Calculated properties

compound, case, method, remark, result
monoclinic-phase (P21/c) ZrO2 (001) capacitor with shorted O-terminated IrO2(100) top and bottom electrodes, "8 cation planes thick, clamped to the polar phase's lattice, twofold axis a along the polar phase's long axis, rutile IrO2 strained to fit the film, single domain, at the wider of its two interfaces", r2SCAN+rVV10, not checked against measurements; an electrode reconstructed; the film reconstructed here, O(film)–Ir(electrode) contacts per unit interface area 7.5 per nm²; minimum distance between O in the film and Ir in the electrode 1.95 angstrom; ⟨d⟩ of O(film)–Ir(electrode) contacts 2.04 angstrom; Zr(film)–O(electrode) contacts per unit interface area 10.0 per nm²; minimum distance between Zr in the film and O in the electrode 2.08 angstrom; ⟨d⟩ of Zr(film)–O(electrode) contacts 2.29 angstrom
short-circuited capacitor of tetragonal P4mm PbZr0.5Ti0.5O3(001) with Ir-terminated IrAl(001) electrodes, "16 cation planes thick, ending in (Zr,Ti)O2 below and PbO above, ordered alloy, CsCl-type IrAl strained to fit the film, abrupt single-domain model, polarized away from the top interface, at the interface that the polarization points away from", r2SCAN+rVV10, not checked against measurements; the electrode is strained by up to 5.7%, O(film)–Ir(electrode) contacts per unit interface area 6.3 per nm²; minimum distance between O in the film and Ir in the electrode 2.01 angstrom; ⟨d⟩ of O(film)–Ir(electrode) contacts 2.03 angstrom; Pb(film)–Ir(electrode) contacts per unit interface area 6.3 per nm²; minimum distance between Pb in the film and Ir in the electrode 2.63 angstrom; ⟨d⟩ of Pb(film)–Ir(electrode) contacts 2.63 angstrom